{"compound": "tetragonal Ag2SiSn", "space_group": "P4/mmm, tetragonal", "system": "on the lattice of Ag2GaSn", "method": "HISS", "computed electronic band gap [eV]": 0.00}
{"compound": "trigonal GaAlTeS", "space_group": "P3m1, trigonal", "system": "-0.8% biaxial strain in the (0001) plane", "method": "GAM", "computed minimum direct band gap [eV]": 1.162}
{"compound": "Mn2N", "space_group": "Pnnm", "method": "r2SCAN meta-GGA", "magnetic moment [Bohr magnetons per atom]": 1.67}
{"compound": "Rb4KH5", "space_group": "R-3m", "method": "r2SCAN meta-GGA", "atomic volume [Å³ per atom]": 26.1}